Q: What does GGA-PBEsol give for WTaN (space group P4/nmm, no. 129)?
A: The density of states within about 0.2 eV of the Fermi level is 0.259 states/eV per atom, the shear modulus (Hill average) is 190.1 GPa, the Young's modulus (Hill average) is 481.6 GPa, the elastic constant C11 is 606.2 GPa, the elastic constant C12 is 239.0 GPa and the elastic constant C13 is 205.3 GPa.

Q: What does r²SCAN-L give for a (11-20)-cut slab of GaZnTi (ca. 8 Å thick)?
A: The density of states within about 0.2 eV of the Fermi level is 0.660 states/eV per atom.

Q: What does GGA-PBEsol give for the (100) surface of Cu2GeS3 (space group Imm2) (5.6 Å film)?
A: The density of states within about 0.2 eV of the Fermi level is 0.290 states/eV per atom.

Q: What does r2SCAN meta-GGA give for the (010) surface of Sc6Ge2PTe3 (space group C2/m) (17.7 Å film)?
A: The density of states within about 0.2 eV of the Fermi level is 0.349 states/eV per atom.

Task: estimate the r2SCAN meta-GGA result for La₃As₂S (space group P-3m1, no. 164).
Answer: density of states within about 0.2 eV of the Fermi level 0.324 states/eV per atom

Q: What does r2SCAN meta-GGA give for the Co₃Ta₂Si(10-10) surface (space group P6₃/mmc, no. 194) (8.3 Å thick film)?
A: The density of states within about 0.2 eV of the Fermi level is 1.010 states/eV per atom.

Task: estimate the HSE06 hybrid DFT result for the SnNiCuAg(10-10) surface (space group R-3m, no. 166) (3.8 Å thick film).
Answer: density of states within about 0.2 eV of the Fermi level 0.314 states/eV per atom

Q: What does GGA-PBEsol give for the Ru₅Nb₃Ti₂(100) surface (space group C2/m, no. 12) (12.9 Å thick film)?
A: The density of states within about 0.2 eV of the Fermi level is 0.767 states/eV per atom.

Task: estimate the r2SCAN meta-GGA result for the Nb₈Ta(100) surface (space group I4/mmm, no. 139) (9.8 Å thick film).
Answer: density of states within about 0.2 eV of the Fermi level 0.832 states/eV per atom

Task: estimate the GGA-PBEsol result for the AgV₃S₆(11-20) surface (space group R-3, no. 148) (8.2 Å thick film) (remark: doubtful: the cells may differ in a second way, such as a distortion that only some of them made, so their differences needn't come from the stated change).
Answer: density of states within about 0.2 eV of the Fermi level 0.529 states/eV per atom

Task: estimate the GGA-PBEsol result for the MoTa₂Ti₆(11-20) surface (space group P-3, no. 147) (11.8 Å thick film).
Answer: density of states within about 0.2 eV of the Fermi level 1.331 states/eV per atom

Q: What does BEEF-vdW give for the CoHfSi(001) surface (space group Pnma, no. 62) (14.0 Å thick film)?
A: The density of states within about 0.2 eV of the Fermi level is 0.843 states/eV per atom.

Task: estimate the GGA-PBEsol result for Mg2La3In (space group P4/mmm).
Answer: density of states within about 0.2 eV of the Fermi level 1.143 states/eV per atom, shear modulus (Hill average) 20.28 GPa, Young's modulus (Hill average) 52.04 GPa, elastic constant C11 51.12 GPa, elastic constant C12 35.48 GPa and elastic constant C13 34.26 GPa

Task: estimate the HSE06 hybrid DFT result for the IrLi₄O₅(001) surface (space group I4/m, no. 87) (7.8 Å thick film).
Answer: density of states within about 0.2 eV of the Fermi level 0.414 states/eV per atom

Task: estimate the r²SCAN+SOC result for the Mo₃GeSi₅(010) surface (space group Imm2, no. 44) (9.6 Å thick film).
Answer: density of states within about 0.2 eV of the Fermi level 0.491 states/eV per atom

Task: estimate the HSE06 hybrid DFT result for the PtCoW(010) surface (space group Imm2, no. 44) (9.2 Å thick film).
Answer: density of states within about 0.2 eV of the Fermi level 0.496 states/eV per atom, spin polarisation near the Fermi level 2.14 % and largest spin moment on one atom 2.050 μB

Q: What does GGA-PBEsol give for a (111) film of K2TcCl6 (about 11 Å thick, with Cs for the outermost K)?
A: The density of states within about 0.2 eV of the Fermi level is 1.292 states/eV per atom.

Q: What does PBEsol+SOC give for the (001) facet of CdO (cadmium oxide) (space group Fm-3m, no. 225) (11.8 Å thick film)?
A: The density of states within about 0.2 eV of the Fermi level is 0.194 states/eV per atom.

Q: What does GGA-PBEsol give for the SnAgPd₂(110) surface (space group Fm-3m, no. 225) (6.8 Å thick film)?
A: The density of states within about 0.2 eV of the Fermi level is 0.474 states/eV per atom.

In the lab, Mn2YSi2 (I4/mmm) shows an ordered moment of 2.4 μB (for Mn).
Task: estimate the optB86b-vdW result for Mn₂YSi₂ (space group I4/mmm, no. 139).
Answer: density of states within about 0.2 eV of the Fermi level 0.536 states/eV per atom, spin polarisation near the Fermi level -4.94 % and largest spin moment on one atom 1.744 μB

Task: estimate the GGA-PBEsol result for AlZnNi₄Hf₂ (space group P-3m1, no. 164).
Answer: density of states within about 0.2 eV of the Fermi level 0.654 states/eV per atom, shear modulus (Hill average) 64.37 GPa, Young's modulus (Hill average) 171.4 GPa, elastic constant C11 258.8 GPa, elastic constant C12 134.1 GPa and elastic constant C13 117.5 GPa

Q: What does HISS give for the ZnScY₂(110) surface (space group P4mm, no. 99) (7.3 Å thick film)?
A: The density of states within about 0.2 eV of the Fermi level is 1.160 states/eV per atom.

Task: estimate the r2SCAN meta-GGA result for the Al₃Ni₂Pt(10-10) surface (space group P-3m1, no. 164) (10.8 Å thick film).
Answer: density of states within about 0.2 eV of the Fermi level 0.475 states/eV per atom

Task: estimate the r2SCAN meta-GGA result for ScMgS₂ (space group R-3m, no. 166).
Answer: density of states within about 0.2 eV of the Fermi level 0.425 states/eV per atom and mean Fermi velocity 4.618 10⁵ m/s

Task: estimate the r²SCAN+SOC result for the (001) surface of SrPt4Ga2 (space group P42/mnm) (6.0 Å film).
Answer: density of states within about 0.2 eV of the Fermi level 0.553 states/eV per atom

Task: estimate the GGA-PBEsol result for the In₂Pd₄Ti₃(10-10) surface (space group P-3m1, no. 164) (11.5 Å thick film).
Answer: density of states within about 0.2 eV of the Fermi level 0.871 states/eV per atom, spin polarisation near the Fermi level 5.97 % and largest spin moment on one atom 0.674 μB

Task: estimate the DFT-LDA result for the (101) surface of Ti5InBi2 (space group I4/mcm) (12.0 Å film).
Answer: density of states within about 0.2 eV of the Fermi level 1.301 states/eV per atom

Q: What does r2SCAN meta-GGA give for the AlAu₄Ti₃(100) surface (space group I4/mmm, no. 139) (11.0 Å thick film)?
A: The density of states within about 0.2 eV of the Fermi level is 0.660 states/eV per atom, the spin polarisation near the Fermi level is 21.99 % and the largest spin moment on one atom is 1.084 μB.

Q: What does MS-PBEl give for the AlAg₂(100) surface (space group P4/nmm, no. 129) (4.3 Å thick film) (remark: doubtful)?
A: The density of states within about 0.2 eV of the Fermi level is 0.327 states/eV per atom.

Task: estimate the GGA-PBEsol result for a (010)-cut slab of CuY₂Te (approximately 11 Å thick, indexed in the unit cell of the ordered structure).
Answer: density of states within about 0.2 eV of the Fermi level 0.762 states/eV per atom

Q: What does r2SCAN meta-GGA give for the (001) surface of V10Mn (space group C2/m) (14.6 Å film)?
A: The density of states within about 0.2 eV of the Fermi level is 1.413 states/eV per atom.

Q: What does GGA-PBEsol give for In₃CuPd₂La₃ (space group P-62m, no. 189)?
A: The density of states within about 0.2 eV of the Fermi level is 0.680 states/eV per atom, the shear modulus (Hill average) is 28.89 GPa, the Young's modulus (Hill average) is 77.35 GPa, the elastic constant C11 is 110.1 GPa, the elastic constant C12 is 46.69 GPa and the elastic constant C13 is 77.65 GPa.